First-principles data

1. cubic W (Im-3m), Al_W defect, 1 in every 32 substituted: r²SCAN lattice constant a 3.165 Å, mean distance from the doped site to its 8 nearest neighbours 2.767 Å, change in volume per atom -0.303 %
2. trigonal Zr₄Sn₂CN (P-3m1), neutral Sn_Zr defect (next to 3 C), pure-element reservoirs, 32-atom supercell: N12 (remark: doubtful: it includes the strain energy of another functional's geometry) formation energy 3.95 eV
3. tetragonal In₄AlP₄Sb(100) surface (I-4m2), t_film = 4.2 Å: r²SCAN ionization potential 4.74 eV
4. tetragonal MgZrSb (I4/mmm): GGA-PBEsol density of states within about 0.2 eV of the Fermi level 0.436 states/eV per atom, shear modulus (Hill average) 34.35 GPa, Young's modulus (Hill average) 89.10 GPa, elastic constant C11 104.4 GPa, elastic constant C12 59.41 GPa, elastic constant C13 45.57 GPa
5. PtNi3GeSi3 (R3), neutral Pt vacancy, 32-atom cell: mBEEF density of states within about 0.4 eV of the Fermi level 0.396 states/eV per atom
6. monoclinic Nb₂Sn₃S₇Se₃ (Cm), two-dimensional (2D) nanosheet, 1-layer slab: r²SCAN+D3(BJ) mean distance to the nearest neighbour 2.518 Å, height between the outermost atoms 3.572 Å, lattice constant a 3.606 Å, lattice constant b 32.78 Å
7. W2TiSi2C5 (R3m), neutral Si vacancy (site 2 of 2), 40-atom cell, from the pure elements: PET-MAD-S 1.6 (machine-learned potential) formation energy 3.76 eV
8. cubic LaScAgGa (F-43m): LDA (remark: doubtful: it includes the strain energy of another functional's geometry) formation energy -0.35 eV/atom
9. cubic Ba₂Sr₆Au (Fm-3m): GGA-PBEsol bulk modulus 14 GPa
10. monoclinic K₂N₂F(010) surface (C2/m), t_film = 5.7 Å: GGA-PBEsol work function 1.40 eV
11. KCuFCl2 (I4/mcm), Br substituting for Cl, 1 in 12: LDA density of states within about 0.4 eV of the Fermi level 0.238 states/eV per atom
12. trigonal Hg₂Zn₂SeTe₃(11-20) surface (P3m1), t_film = 8.7 Å: GGA-PBEsol electron affinity 4.13 eV